DFT results

At the transition-state theory on r²SCAN+rVV10 level, the reaction O-WF5* + H2Se → O-WF4(SeH)* + HF (co-reactant's ligand exchange; following O-H* + WF6 → O-WF5* + HF; the grafted W is bonded to one O of the surface) on (101) face of α-cristobalite (SiO₂) bearing 4.9 single silanols (≡Si–OH) per square nanometre (1.63 nm² surface cell) (remark: this method missed its lab check on barriers; a higher saddle may lie on the way; the products lie above the transition state) shows a base-10 logarithm of the forward reaction rate (s⁻¹ per vacant site) for the gaseous reactant at 1 Torr and 100 °C of -7.0, a base-10 logarithm of the forward reaction rate (s⁻¹ per vacant site) for the gaseous reactant at 1 Torr and 200 °C of -5.6, a base-10 logarithm of the forward reaction rate (s⁻¹ per vacant site) for the gaseous reactant at 1 Torr and 300 °C of -4.6, a base-10 logarithm of the forward reaction rate (s⁻¹ per vacant site) for the gaseous reactant at 1 Torr and 400 °C of -4.0, a log10 of the first-order rate constant in s⁻¹ for barrier crossing from the adsorbed state at 100 °C of -2.0 and a log10 of the first-order rate constant in s⁻¹ for barrier crossing from the adsorbed state at 200 °C of 0.4.